Relaxed structures from a DFT study of a Ge vacancy near the interface of Al2O3 on Ge(001)

They can include metastable forms and reference structures, such as a clean host or a free molecule. Learned potentials proposed many of the starting structures, and made any amorphous part.

A periodic cell (Al52Ge95H4O90, charge -3, net moment 1 μB), relaxed in HSE06:
241
Lattice="11.3521 0 0 0 11.3521 0 0.9681 0.4424 29.8057" pbc="T T T"
O 8.533 8.76 0.073
Ge 2.062 1.964 0.541
Ge 4.392 4.242 0.501
Ge 5.028 10.569 0.503
Ge 7.478 1.424 0.725
Ge 10.61 4.892 0.798
Ge 1.084 6.562 0.848
Ge 7.474 7.47 0.846
Ge 9.88 9.722 0.891
Ge 3.345 0.323 1.936
Ge 5.976 2.947 1.946
Ge 0.317 3.042 1.97
Ge 3.083 5.74 1.998
Ge 5.867 8.81 2.049
Ge 8.852 5.877 2.139
Ge 0.248 8.496 2.108
Ge 8.778 0.073 2.232
Ge 1.76 10.133 3.289
Ge 10.301 1.556 3.429
Ge 7.344 4.419 3.403
Ge 4.481 7.259 3.373
Ge 4.642 1.606 3.54
Ge 1.774 4.308 3.524
Ge 7.363 10.011 3.621
Ge 10.198 7.248 3.665
Ge 0.366 0.154 4.848
Ge 8.813 2.981 4.817
Ge 5.944 5.859 4.825
Ge 3.107 8.679 4.822
Ge 0.345 5.781 4.926
Ge 5.96 0.122 4.972
Ge 3.158 2.923 4.973
Ge 8.823 8.675 5.055
Ge 7.424 1.568 6.306
Ge 4.57 4.424 6.293
Ge 10.233 4.371 6.284
Ge 7.364 7.207 6.34
Ge 1.656 7.325 6.331
Ge 4.443 10.114 6.344
Ge 1.802 1.44 6.396
Ge 10.359 10.062 6.366
Ge 8.877 0.149 7.704
Ge 0.305 2.932 7.682
Ge 5.955 2.961 7.715
Ge 8.851 5.813 7.72
Ge 3.131 5.86 7.672
Ge 5.92 8.669 7.687
Ge 0.647 8.971 7.964
Ge 2.802 11.11 7.995
Ge 4.467 1.428 9.004
Ge 10.335 7.319 9.019
Ge 1.72 4.395 9.101
Ge 7.412 4.379 9.087
Ge 4.465 7.32 9.126
Ge 7.399 10.068 9.102
Ge 10.328 1.491 9.159
Ge 2.845 8.87 10.279
Ge 0.595 11.268 10.284
Ge 5.971 0.157 10.514
Ge 3.124 2.892 10.484
Ge 8.822 2.935 10.519
Ge 11.654 5.847 10.52
Ge 5.975 5.856 10.454
Ge 8.842 8.625 10.499
Ge 4.58 4.376 11.793
Ge 4.445 10.031 11.787
Ge 10.325 10.136 11.775
Ge 1.669 1.459 11.926
Ge 10.234 4.364 11.904
Ge 7.369 7.224 11.936
Ge 1.754 7.321 11.902
Ge 7.433 1.539 11.986
Ge 3.179 5.773 13.199
Ge 5.962 3.043 13.31
Ge 8.804 5.753 13.335
Ge 5.857 8.683 13.252
Ge 11.622 8.748 13.308
Ge 8.952 11.428 13.322
Ge 11.566 2.865 13.354
Ge 3.18 11.444 13.357
Ge 1.764 4.317 14.566
Ge 7.336 10.092 14.599
Ge 4.676 1.499 14.732
Ge 4.51 7.173 14.698
Ge 10.183 7.308 14.662
Ge 7.486 4.256 14.838
Ge 1.705 10.1 14.862
Ge 10.288 1.44 14.976
Ge 11.769 5.895 15.811
Ge 6.544 0.585 15.968
Ge 3.008 2.758 16.012
Ge 6.28 6.035 15.975
Ge 8.543 8.559 16.024
Ge 2.823 8.32 16.13
Ge 8.344 2.331 16.179
Ge 0.647 0.33 16.535
O 7.46 7.215 16.701
O 1.513 7.051 16.822
H 11.075 5.202 17.005
O 1.743 1.851 17.069
O 9.081 9.467 17.391
H 6.128 11.586 17.387
O 6.191 3.291 17.529
O 3.394 3.621 17.545
O 3.573 9.097 17.474
O 5.645 5.925 17.678
O 8.73 2.436 17.944
O 11.691 10.957 18.074
Al 4.973 4.298 18.189
O 6.458 9.145 18.193
Al 1.815 3.142 18.544
Al 6.577 7.349 18.519
Al 0.986 6.74 18.575
Al 4.771 9.17 18.686
O 1.714 5.103 18.831
Al 7.001 2.47 18.887
O 11.417 3.057 18.968
Al 8.333 9.336 18.988
O 5.779 1.285 19.238
O 1.253 8.294 19.211
O 10.747 6.185 19.331
O 8.116 7.546 19.39
Al 11.688 9.752 19.379
Al 9.862 2.212 19.501
O 5.049 7.682 19.59
O 4.451 4.692 19.8
O 10.055 9.129 19.839
O 4.451 10.391 19.92
Al 11.177 4.556 20.04
O 8.193 1.758 20.136
O 6.911 3.807 20.104
O 7.688 10.592 20.068
O 2.512 2.994 20.197
Al 6.031 11.289 20.205
Al 2.748 4.887 20.323
Al 9.771 7.405 20.325
O 10.311 0.678 20.566
O 9.73 3.719 20.624
O 1.373 10.668 20.693
O 2.981 6.521 21.098
Al 3.108 10.467 21.087
Al 5.655 4.417 21.171
Al 8.575 0.331 21.28
Al 8.167 3.202 21.34
O 1.068 4.915 21.275
Al 4.534 7.499 21.279
Al 11.653 0.421 21.652
O 5.636 6.121 21.696
O 11.163 7.324 21.724
O 8.763 6.978 21.829
Al 2.722 2.397 21.87
Al 1.395 6.555 21.918
O 3.437 0.652 22.014
O 3.513 8.981 22.013
O 6.216 11.481 21.986
O 4.531 3.336 22.071
O 6.239 8.481 22.14
O 0.981 1.885 22.318
Al 7.064 6.935 22.312
O 8.611 1.758 22.437
O 7.277 4.294 22.445
O 8.505 10.37 22.658
Al 4.887 0.586 23.064
Al 10.027 7.096 23.061
Al 6.759 9.879 23.082
O 11.284 10.892 23.16
O 2.563 3.245 23.506
O 1.705 6.652 23.581
Al 4.284 3.47 23.824
Al 3.851 9.065 23.775
O 5.099 10.372 23.874
Al 0.881 2.683 24.043
O 7.376 6.461 23.997
Al 9.752 10.268 23.958
Al 8.809 1.868 24.139
Al 7.107 4.595 24.159
O 10.363 5.788 24.245
O 10 8.467 24.166
O 4.817 1.83 24.299
O 10.271 2.878 24.365
O 4.41 7.591 24.405
O 7.353 2.755 24.609
O 5.282 4.778 24.557
O 2.579 10.02 24.647
Al 1.04 10.919 24.58
Al 12.104 5.919 24.735
O 7.137 9.146 24.831
O 9.02 11.627 24.933
O 1.306 1.241 25.064
O 0.832 4.226 25.178
Al 9.927 4.362 25.371
Al 7.623 7.502 25.391
Al 4.889 6.347 25.466
O 11.197 10.073 25.581
O 8.157 4.696 25.699
Al 10.699 8.268 25.938
Al 5.17 1.476 26.046
O 12.009 6.997 26.133
O 6.575 0.391 26.151
Al 6.416 9.996 26.268
Al 7.303 3.22 26.354
O 9.031 7.665 26.415
Al 3.241 10.156 26.378
O 3.711 0.595 26.453
O 6.329 6.899 26.486
O 2.741 3.113 26.672
O 3.753 5.884 26.741
Al 8.401 11.703 26.685
Al 2.116 1.451 26.785
O 5.649 2.972 26.819
O 4.873 9.614 26.933
O 8.476 2.14 26.994
Al 0.888 3.832 26.96
O 10.43 4.025 27.031
O 2.75 8.512 26.969
O 1.686 10.978 27.224
Al 2.125 6.846 27.285
O 7.922 9.989 27.301
Al 11.261 10.574 27.445
O 11.927 2.168 27.505
O 9.989 11.746 27.53
Al 3.424 4.365 27.643
O 10.705 8.911 27.649
Al 10.125 2.264 27.791
O 1.737 5.103 27.85
Al 8.974 8.694 27.963
Al 6.39 6.837 28.299
Al 3.855 8.612 28.447
O 6.24 5.209 28.898
O 7.987 7.492 28.909
O 2.595 1.373 28.994
O 2.528 7.328 28.986
H 5.568 10.49 28.962
Al 2.118 11.057 29.004
O 5.23 7.801 29.056
H 11.013 5.058 29.223
O 11.756 10.797 29.299
O 3.941 3.789 29.368
O 3.283 9.936 29.43
O 9.622 2.561 29.459
O 7.309 0.748 29.729

A periodic cell (Al52Ge95H4O90, charge -4), relaxed in HSE06:
241
Lattice="11.3521 0 0 0 11.3521 0 0.9681 0.4424 29.8057" pbc="T T T"
O 8.529 8.762 0.065
Ge 2.053 1.968 0.542
Ge 4.388 4.244 0.504
Ge 5.022 10.573 0.506
Ge 7.469 1.426 0.729
Ge 10.605 4.902 0.807
Ge 1.083 6.567 0.855
Ge 7.47 7.475 0.851
Ge 9.876 9.725 0.895
Ge 3.337 0.326 1.939
Ge 5.968 2.947 1.954
Ge 0.308 3.049 1.975
Ge 3.08 5.74 2.005
Ge 0.246 8.504 2.113
Ge 5.861 8.815 2.052
Ge 8.774 0.077 2.235
Ge 8.85 5.887 2.151
Ge 1.754 10.139 3.305
Ge 10.296 1.561 3.436
Ge 7.34 4.423 3.408
Ge 4.477 7.262 3.38
Ge 1.769 4.309 3.534
Ge 4.631 1.603 3.55
Ge 7.36 10.012 3.624
Ge 10.203 7.257 3.677
Ge 8.805 2.987 4.825
Ge 5.942 5.86 4.831
Ge 3.107 8.679 4.832
Ge 0.357 0.162 4.859
Ge 0.352 5.795 4.941
Ge 5.951 0.116 4.979
Ge 3.144 2.916 4.987
Ge 8.823 8.685 5.062
Ge 7.41 1.569 6.31
Ge 4.56 4.423 6.296
Ge 10.235 4.378 6.287
Ge 7.369 7.21 6.344
Ge 1.789 1.434 6.425
Ge 1.662 7.34 6.361
Ge 4.441 10.108 6.365
Ge 10.352 10.075 6.383
Ge 8.869 0.172 7.71
Ge 0.283 2.934 7.691
Ge 5.945 2.961 7.717
Ge 8.854 5.817 7.722
Ge 3.147 5.866 7.684
Ge 5.921 8.65 7.694
Ge 0.651 9.005 7.988
Ge 2.788 11.088 8.019
Ge 4.458 1.423 9.014
Ge 10.339 7.328 9.03
Ge 1.718 4.398 9.096
Ge 7.411 4.38 9.094
Ge 7.396 10.069 9.097
Ge 10.292 1.523 9.196
Ge 4.5 7.291 9.167
Ge 2.857 8.859 10.175
Ge 0.575 11.281 10.176
Ge 3.109 2.89 10.489
Ge 8.802 2.952 10.516
Ge 5.995 5.838 10.451
Ge 11.665 5.855 10.525
Ge 8.843 8.637 10.505
Ge 5.964 11.5 10.519
Ge 10.339 10.172 11.745
Ge 4.578 4.374 11.792
Ge 4.428 9.997 11.759
Ge 1.624 1.44 11.891
Ge 10.231 4.371 11.903
Ge 7.369 7.224 11.937
Ge 1.795 7.34 11.872
Ge 7.427 1.542 11.985
Ge 3.173 5.776 13.192
Ge 5.856 8.693 13.241
Ge 11.568 2.865 13.345
Ge 5.955 3.038 13.306
Ge 8.807 5.761 13.331
Ge 11.637 8.761 13.268
Ge 3.163 11.437 13.316
Ge 8.953 11.423 13.31
Ge 1.763 4.317 14.561
Ge 10.196 7.324 14.639
Ge 7.339 10.093 14.593
Ge 4.662 1.486 14.712
Ge 4.516 7.175 14.687
Ge 7.487 4.255 14.83
Ge 1.707 10.102 14.846
Ge 10.286 1.438 14.966
Ge 11.774 5.908 15.796
Ge 6.539 0.587 15.954
Ge 3.001 2.753 16.001
Ge 6.282 6.036 15.964
Ge 8.552 8.56 16.012
Ge 2.832 8.327 16.118
Ge 8.346 2.328 16.17
Ge 0.644 0.324 16.525
O 7.462 7.217 16.701
O 1.517 7.06 16.82
H 11.074 5.228 16.997
O 1.743 1.847 17.074
O 9.086 9.459 17.391
H 6.122 11.58 17.371
O 6.183 3.294 17.533
O 3.387 3.624 17.54
O 3.57 9.1 17.477
O 5.642 5.929 17.673
O 8.725 2.438 17.945
O 11.693 10.952 18.072
Al 4.963 4.305 18.176
O 6.461 9.149 18.195
Al 1.814 3.133 18.532
Al 6.582 7.348 18.502
Al 0.98 6.741 18.559
Al 4.772 9.17 18.681
O 1.703 5.102 18.83
Al 6.997 2.475 18.883
O 11.416 3.055 18.965
Al 8.329 9.336 18.981
O 1.247 8.287 19.221
O 5.772 1.298 19.255
O 10.742 6.187 19.328
O 8.113 7.546 19.391
Al 11.685 9.749 19.372
Al 9.857 2.216 19.489
O 5.051 7.683 19.587
O 4.446 4.692 19.794
O 10.052 9.131 19.841
O 4.453 10.39 19.92
Al 11.18 4.558 20.029
O 8.191 1.761 20.137
O 6.915 3.813 20.104
O 7.688 10.595 20.065
O 2.508 2.993 20.193
Al 6.031 11.292 20.202
Al 2.743 4.886 20.315
Al 9.767 7.406 20.319
O 10.31 0.681 20.564
O 9.732 3.722 20.619
O 1.373 10.668 20.693
O 2.98 6.519 21.095
Al 3.107 10.466 21.083
Al 5.652 4.418 21.161
Al 8.577 0.334 21.275
Al 8.17 3.206 21.336
O 1.066 4.915 21.273
Al 4.532 7.497 21.271
Al 11.653 0.422 21.648
O 5.633 6.119 21.695
O 11.161 7.326 21.723
O 8.762 6.978 21.827
Al 2.722 2.398 21.864
Al 1.393 6.555 21.911
O 3.437 0.652 22.011
O 3.512 8.98 22.012
O 6.216 11.478 21.986
O 4.535 3.335 22.067
O 6.24 8.48 22.14
O 0.982 1.884 22.318
Al 7.064 6.933 22.308
O 8.612 1.76 22.435
O 7.285 4.3 22.444
O 8.506 10.371 22.655
Al 4.887 0.584 23.061
Al 10.026 7.098 23.057
Al 6.759 9.88 23.077
O 11.285 10.895 23.159
O 2.566 3.245 23.502
O 1.703 6.653 23.575
Al 4.287 3.469 23.819
Al 3.85 9.065 23.774
O 5.097 10.37 23.871
Al 0.884 2.683 24.042
O 7.375 6.464 23.996
Al 9.754 10.27 23.955
Al 8.809 1.87 24.136
Al 7.107 4.598 24.155
O 10.361 5.789 24.242
O 10 8.468 24.163
O 4.817 1.829 24.296
O 10.271 2.88 24.361
O 4.406 7.59 24.405
O 7.352 2.757 24.604
O 5.281 4.779 24.555
O 2.578 10.022 24.647
Al 1.04 10.924 24.582
Al 12.103 5.921 24.731
O 7.137 9.147 24.827
O 9.02 11.628 24.929
O 1.306 1.244 25.066
O 0.832 4.228 25.173
Al 9.925 4.363 25.366
Al 7.621 7.503 25.39
Al 4.887 6.347 25.467
O 11.195 10.076 25.579
O 8.156 4.697 25.695
Al 10.695 8.271 25.936
Al 5.171 1.474 26.043
O 6.577 0.391 26.146
O 12.007 7.001 26.127
Al 7.302 3.22 26.349
Al 6.417 9.996 26.265
O 9.03 7.667 26.413
Al 3.24 10.158 26.379
O 3.71 0.598 26.453
O 6.329 6.897 26.483
O 2.736 3.118 26.675
O 3.748 5.885 26.74
Al 8.401 11.702 26.682
Al 2.117 1.455 26.797
O 5.651 2.969 26.813
O 4.871 9.614 26.919
O 8.479 2.14 26.983
Al 0.884 3.835 26.957
O 10.427 4.029 27.025
O 2.746 8.514 26.967
O 1.684 10.98 27.222
Al 2.119 6.85 27.286
O 7.924 9.988 27.296
Al 11.261 10.574 27.448
O 11.921 2.172 27.504
O 9.988 11.747 27.527
O 10.705 8.911 27.646
Al 3.414 4.372 27.651
Al 10.121 2.266 27.792
O 1.727 5.109 27.844
Al 8.974 8.695 27.97
Al 6.391 6.836 28.3
Al 3.848 8.608 28.448
O 6.233 5.208 28.895
O 7.986 7.491 28.908
O 2.59 1.376 28.985
O 2.526 7.328 28.986
O 5.229 7.804 29.045
H 5.561 10.496 28.962
Al 2.115 11.06 29.007
H 11.011 5.077 29.228
O 11.753 10.797 29.296
O 3.933 3.794 29.363
O 3.281 9.939 29.419
O 9.609 2.563 29.453
O 7.302 0.751 29.724

A periodic cell (Al104Ge191H8O180), relaxed in HSE06:
483
Lattice="11.3521 11.3521 0 -11.3521 11.3521 0 0.9681 0.4424 29.8057" pbc="T T T"
O 8.532 8.749 0.092
O -2.806 8.76 0.089
Ge -6.285 10.526 0.494
Ge 5.003 10.559 0.461
Ge -9.275 13.304 0.535
Ge 2.07 13.316 0.538
Ge -6.962 15.589 0.491
Ge 4.392 15.597 0.483
Ge -3.857 12.772 0.699
Ge 7.461 12.776 0.693
Ge -0.736 4.872 0.768
Ge 1.087 6.554 0.823
Ge -3.856 7.459 0.819
Ge 7.467 7.461 0.833
Ge -0.747 16.219 0.763
Ge 1.078 17.909 0.813
Ge -1.457 9.716 0.869
Ge -1.483 21.074 0.878
Ge -7.992 11.628 1.899
Ge 3.339 11.655 1.927
Ge -5.365 14.293 1.92
Ge 5.97 14.294 1.939
Ge 0.325 3.036 1.96
Ge 3.083 5.756 1.981
Ge 5.831 8.803 2.015
Ge 0.328 14.393 1.965
Ge 3.094 17.121 1.965
Ge -2.487 5.859 2.118
Ge 0.268 8.492 2.084
Ge -5.423 8.802 2.079
Ge -2.502 17.21 2.103
Ge 0.252 19.849 2.071
Ge -2.538 11.427 2.21
Ge 8.74 11.423 2.225
Ge -9.584 10.121 3.235
Ge 1.767 10.123 3.269
Ge -1.065 1.546 3.398
Ge -4.007 4.415 3.377
Ge -6.853 7.267 3.356
Ge 4.471 7.268 3.372
Ge -1.035 12.898 3.428
Ge -4.007 15.764 3.369
Ge 1.789 4.311 3.495
Ge -6.689 12.922 3.485
Ge 4.618 12.959 3.525
Ge 1.771 15.696 3.489
Ge -1.129 7.238 3.639
Ge -3.896 10.011 3.637
Ge 7.271 10.031 3.611
Ge -1.176 18.617 3.61
Ge -2.559 2.962 4.787
Ge -5.382 5.874 4.802
Ge -8.246 8.695 4.78
Ge 3.073 8.681 4.834
Ge -10.986 11.479 4.792
Ge -2.532 14.342 4.786
Ge -5.409 17.199 4.794
Ge 0.321 5.738 4.901
Ge -5.327 11.488 4.929
Ge 0.402 11.489 4.853
Ge -8.161 14.266 4.902
Ge 3.179 14.336 4.939
Ge 0.316 17.15 4.868
Ge 8.753 8.668 4.984
Ge 5.87 11.496 5.029
Ge -2.426 8.656 5.107
Ge -6.741 15.715 6.247
Ge -1.157 15.784 6.237
Ge 1.708 18.623 6.247
Ge -1.128 4.33 6.26
Ge -3.956 7.213 6.328
Ge 1.732 7.197 6.295
Ge 7.311 7.234 6.311
Ge -6.799 10.059 6.25
Ge -9.598 12.858 6.289
Ge -3.869 12.901 6.283
Ge 1.728 12.934 6.337
Ge 7.401 12.919 6.295
Ge 4.579 15.817 6.273
Ge -1.106 21.464 6.262
Ge 4.329 10.095 6.441
Ge -0.87 10.069 6.468
Ge 3.181 5.747 7.65
Ge 0.297 2.93 7.683
Ge -2.513 5.763 7.682
Ge -5.374 8.672 7.695
Ge 5.878 8.662 7.71
Ge -8.186 11.448 7.705
Ge -2.427 11.508 7.722
Ge 8.826 11.501 7.708
Ge -5.325 14.308 7.682
Ge 0.259 14.4 7.654
Ge 5.972 14.363 7.677
Ge -2.566 17.177 7.681
Ge 3.146 17.222 7.68
Ge 0.278 20.015 7.68
Ge 0.629 8.601 8.01
Ge 2.826 11.506 8.022
Ge -1.111 1.549 9.13
Ge -3.937 4.379 9.115
Ge 1.728 4.359 9.095
Ge -1.075 7.167 9.122
Ge 4.491 7.208 9.096
Ge -6.792 7.27 9.105
Ge -3.903 10.075 9.095
Ge 7.35 10.076 9.094
Ge -6.754 12.879 9.105
Ge 4.526 12.946 9.111
Ge -1.042 12.954 9.122
Ge -3.93 15.732 9.095
Ge 1.711 15.793 9.089
Ge -1.152 18.598 9.11
Ge 1.712 21.41 9.091
Ge 2.762 8.622 10.162
Ge 0.684 11.52 10.165
Ge 5.975 5.807 10.469
Ge -5.319 5.872 10.47
Ge -2.477 8.64 10.505
Ge 8.759 8.652 10.53
Ge -5.298 11.503 10.545
Ge 5.937 11.506 10.523
Ge -8.233 14.251 10.52
Ge -2.509 14.337 10.542
Ge 8.774 14.276 10.537
Ge 3.144 14.387 10.531
Ge 0.304 17.207 10.54
Ge 3.114 20.008 10.512
Ge 0.326 22.835 10.514
Ge 0.283 5.72 10.571
Ge 4.308 10.036 11.665
Ge -0.876 10.129 11.651
Ge -6.752 15.693 11.827
Ge 4.604 15.82 11.84
Ge 1.697 7.228 11.915
Ge 7.325 7.209 11.945
Ge -6.809 10.085 11.873
Ge 10.207 10.112 11.877
Ge 1.731 12.915 11.928
Ge -1.106 15.757 11.945
Ge 1.71 1.497 12.019
Ge -1.129 4.28 11.956
Ge -3.939 7.245 11.958
Ge -3.865 12.913 12.004
Ge 7.39 12.879 12.008
Ge 1.702 18.646 11.985
Ge 3.184 5.734 13.211
Ge 5.739 8.659 13.178
Ge -2.5 5.768 13.327
Ge -5.441 8.688 13.303
Ge 0.305 8.76 13.292
Ge 3.138 11.437 13.324
Ge -2.263 11.457 13.251
Ge -5.374 14.37 13.348
Ge 5.944 14.414 13.302
Ge 3.2 17.175 13.273
Ge -8.171 11.416 13.418
Ge 8.898 11.477 13.413
Ge 0.266 14.283 13.383
Ge -2.557 17.135 13.355
Ge 0.255 20.136 13.352
Ge 0.169 2.814 13.452
Ge -3.908 10.132 14.531
Ge 7.246 10.065 14.538
Ge 1.747 4.302 14.578
Ge 1.827 15.695 14.646
Ge 4.477 7.166 14.702
Ge -1.148 7.336 14.653
Ge 4.649 12.845 14.673
Ge -1.187 18.683 14.678
Ge -6.666 12.834 14.77
Ge -3.864 15.628 14.848
Ge 7.472 15.67 14.781
Ge 4.504 18.594 14.771
Ge 1.7 10.114 14.866
Ge 1.646 21.495 14.909
Ge -1.019 12.84 14.966
Ge 10.09 12.93 15.143
Ge 0.424 5.906 15.81
Ge 0.402 17.26 15.822
Ge -4.746 11.935 15.945
Ge 3.006 2.756 16.037
Ge 6.269 6.04 15.985
Ge -5.066 6.063 15.986
Ge -2.791 8.592 16.015
Ge 8.491 8.576 16.009
Ge 6.419 11.832 15.957
Ge 2.808 8.32 16.137
Ge 3.115 14.133 16.09
Ge -2.993 13.711 16.173
Ge 2.776 19.715 16.164
Ge 7.911 13.81 16.389
Ge 0.679 11.734 16.545
Ge 0.543 0.397 16.556
O -3.867 7.249 16.637
O 7.449 7.222 16.68
O 1.525 7.045 16.813
O 1.49 18.422 16.813
H -0.309 5.227 16.984
H -0.311 16.56 16.995
O 1.713 1.879 17.061
O 1.787 13.234 17.065
O 9.033 9.52 17.34
H 5.866 11.466 17.321
O 3.584 9.11 17.446
O -2.264 9.499 17.376
H -5.107 11.493 17.353
O 6.383 14.487 17.371
O 3.405 3.613 17.549
O -7.791 9.132 17.479
O -5.14 14.637 17.489
O 3.591 14.877 17.631
O 5.649 5.92 17.675
O 5.803 17.198 17.711
O -2.599 13.785 17.915
O 0.356 10.982 18.055
O 8.698 13.661 18.057
O 0.338 22.312 18.068
O -4.896 9.128 18.171
O 6.452 9.15 18.19
Al -6.356 15.631 18.196
Al 5.256 15.575 18.394
Al 6.566 7.357 18.542
Al 1.795 3.149 18.555
Al 0.997 6.743 18.59
Al -4.766 7.346 18.554
Al 1.856 14.505 18.568
Al 0.984 18.091 18.584
Al -6.58 9.172 18.688
Al 4.763 9.172 18.684
O 1.708 5.095 18.825
O 1.712 16.44 18.774
Al -4.339 13.802 18.863
O 0.036 3.066 18.976
Al -3.003 9.343 18.984
Al 8.342 9.355 18.973
Al 7.042 13.746 18.978
O 0.082 14.399 18.959
O 1.264 8.317 19.168
O -5.548 12.592 19.151
O 5.791 12.591 19.185
O 1.26 19.654 19.191
O -0.596 6.185 19.329
O -0.611 17.543 19.311
O -3.215 7.553 19.376
Al 0.346 9.77 19.373
O -3.233 18.915 19.37
Al 0.339 21.106 19.377
Al -1.468 13.555 19.503
Al 9.849 13.565 19.545
O -6.304 7.675 19.576
O 5.04 7.681 19.579
O 6.588 15.283 19.726
O 4.45 4.684 19.79
O -1.284 9.138 19.818
O 4.363 16.133 19.814
O -1.301 20.485 19.799
O -6.909 10.394 19.913
O 4.451 10.386 19.921
O 7.708 10.635 20.042
Al -0.195 15.908 20.017
Al -0.155 4.568 20.053
O -3.667 10.585 20.058
O -3.15 13.102 20.105
O -4.464 15.134 20.079
O 2.497 2.99 20.192
Al -5.327 11.288 20.191
Al 6.027 11.271 20.203
O 2.504 14.363 20.217
Al 2.757 4.882 20.326
Al -1.563 7.416 20.321
O 8.098 13.231 20.349
Al 2.701 16.277 20.316
Al -1.586 18.764 20.319
O -1.035 12.023 20.552
O 10.251 12.04 20.552
O -1.634 15.068 20.599
O -1.592 3.725 20.689
O 1.377 10.673 20.682
O 1.346 22.033 20.686
O 2.98 6.528 21.074
Al -8.261 10.473 21.079
Al 3.106 10.465 21.091
Al 5.614 15.778 21.131
O 2.944 17.914 21.09
Al -5.7 15.757 21.17
O 1.041 16.307 21.24
O 1.083 4.921 21.281
Al 4.534 7.498 21.276
Al -2.775 11.679 21.265
Al -3.194 14.545 21.319
Al 4.514 18.843 21.266
Al 8.526 11.65 21.353
Al 0.303 11.774 21.646
Al 11.61 11.778 21.646
Al 8.395 14.459 21.612
O 5.631 6.114 21.679
O -0.176 7.332 21.709
O 5.652 17.476 21.689
O -0.213 18.705 21.709
O -2.579 6.985 21.813
O -2.6 18.319 21.814
Al 2.698 2.39 21.868
Al 1.41 6.565 21.919
Al 2.733 13.743 21.866
Al 1.37 17.941 21.912
O -7.844 8.989 22.001
O 3.508 8.974 22.005
O -5.149 11.496 21.968
O 6.265 11.508 21.975
O -7.933 12.005 22.009
O 3.457 11.999 22.005
O -5.119 8.507 22.112
O 6.23 8.471 22.13
O 4.563 14.649 22.057
O -6.843 14.69 22.059
O 0.948 1.889 22.309
Al 7.057 6.921 22.304
Al -4.284 6.982 22.28
O 0.988 13.233 22.312
O 7.255 15.563 22.33
O -2.743 13.11 22.414
O -4.094 15.631 22.424
O -2.853 10.373 22.643
O 8.802 13.009 22.572
O 8.487 10.321 22.675
Al -1.312 7.103 23.048
Al 4.913 11.946 23.049
Al 6.752 9.838 23.112
Al -4.6 9.895 23.066
O -0.072 10.884 23.146
Al -6.477 11.942 23.054
Al -1.338 18.437 23.053
O 11.264 10.875 23.15
O 2.548 3.236 23.502
O 2.573 14.6 23.49
O 1.721 6.668 23.579
O 1.678 18.023 23.575
Al -7.499 9.063 23.758
Al 3.848 9.062 23.764
Al -7.082 14.821 23.812
Al 4.294 14.805 23.806
O -3.968 6.437 23.947
Al -1.607 10.267 23.94
O -6.252 10.377 23.871
O 5.107 10.37 23.851
Al 0.876 2.682 24.044
Al 9.75 10.235 23.963
Al 0.883 14.034 24.027
O -3.983 17.8 23.989
Al -2.544 13.216 24.118
Al -4.253 15.932 24.144
Al 7.106 15.935 24.091
O -0.976 5.791 24.23
O -1.351 8.468 24.155
O -0.997 17.127 24.237
O -1.359 19.795 24.175
O -6.547 13.184 24.292
O 4.827 13.172 24.302
Al 8.859 13.178 24.284
O -1.066 2.887 24.414
O 4.417 7.6 24.41
O -1.084 14.224 24.357
O 4.416 18.94 24.388
O -6.077 16.124 24.546
O 5.298 16.119 24.522
O -8.772 10.011 24.638
O 2.583 10.016 24.641
Al 1.04 10.91 24.558
O -4.002 14.097 24.602
O 7.366 14.107 24.552
Al 1.036 22.25 24.556
Al 0.768 5.922 24.725
Al 0.744 17.262 24.724
O -4.22 9.128 24.81
O 7.123 9.121 24.847
O -2.336 11.625 24.92
O 1.296 1.222 25.044
O 9.024 11.556 24.984
O 1.309 12.584 25.042
O 0.843 4.235 25.185
O 0.841 15.571 25.169
Al -1.413 4.391 25.385
Al -3.729 7.48 25.356
Al 7.625 7.474 25.391
Al -1.437 15.706 25.362
Al 4.892 17.686 25.438
Al 4.891 6.34 25.451
O -0.144 10.066 25.574
O -0.145 21.407 25.581
O -3.195 4.698 25.655
O -3.206 16.042 25.693
Al -0.646 8.26 25.921
Al -0.647 19.602 25.938
Al -6.192 12.827 26.033
Al 5.17 12.817 26.047
O 0.664 6.989 26.133
O -4.786 11.74 26.141
O 0.659 18.332 26.134
Al -4.944 9.99 26.239
O 6.573 11.726 26.172
Al 6.406 9.974 26.279
Al -4.059 14.565 26.346
Al 7.304 14.579 26.305
O -2.323 7.646 26.388
Al -8.112 10.149 26.36
Al 3.235 10.147 26.367
O -7.649 11.938 26.448
O -2.32 18.995 26.418
O -5.019 6.884 26.466
O 6.325 6.893 26.491
O 3.711 11.936 26.455
O 2.737 3.095 26.666
O 3.759 5.877 26.735
Al -2.959 11.702 26.666
Al 8.39 11.665 26.714
Al -9.252 12.789 26.739
Al 2.109 12.794 26.737
O 2.751 14.45 26.66
O 3.761 17.226 26.725
O -5.72 14.327 26.818
O 5.667 14.317 26.81
O -6.477 9.612 26.949
O 8.513 13.485 26.883
Al 0.891 15.177 26.947
Al 0.896 3.833 26.961
O -0.917 4.045 27.05
O 2.748 8.51 26.977
O 4.865 9.612 26.967
O -2.891 13.488 27.009
O -0.921 15.367 27.023
O 2.754 19.861 26.965
O -9.673 10.973 27.226
O 1.686 10.975 27.219
Al 2.137 6.834 27.274
O -3.441 9.983 27.283
O 7.902 9.963 27.328
Al 2.134 18.19 27.264
Al -0.095 10.568 27.417
Al -0.101 21.92 27.43
O 0.566 2.158 27.48
O -1.367 11.741 27.518
O 0.583 13.511 27.491
Al 3.446 4.344 27.615
O -0.661 8.908 27.639
O 9.969 11.733 27.573
Al 3.427 15.707 27.619
O -0.654 20.258 27.655
Al -1.223 13.607 27.765
Al 10.124 13.617 27.758
O 1.76 5.088 27.867
Al -2.392 8.683 27.909
Al 8.969 8.668 27.943
O 1.748 16.442 27.851
Al -4.965 6.833 28.276
Al 6.377 6.839 28.294
Al 3.866 8.623 28.442
Al 3.873 19.975 28.426
O -3.363 7.499 28.901
O 7.984 7.481 28.917
H 5.535 10.507 28.915
O -5.119 16.562 28.902
O 6.257 16.56 28.904
O 2.539 7.324 28.983
H -5.714 10.388 28.969
Al -9.235 11.047 28.991
Al 2.121 11.052 28.987
O -8.778 12.721 29.019
O 2.59 12.722 29.024
O 2.533 18.677 28.973
O -6.123 7.784 29.06
O 5.232 7.805 29.083
H -0.359 5.022 29.207
H -0.353 16.357 29.198
O 0.405 10.791 29.29
O 0.4 22.151 29.309
O 3.953 3.771 29.381
O -8.064 9.933 29.441
O 9.573 13.93 29.42
O 3.95 15.134 29.374
O 3.275 9.931 29.457
O -1.703 13.902 29.456
O -4.037 12.087 29.74
O 7.283 12.099 29.721
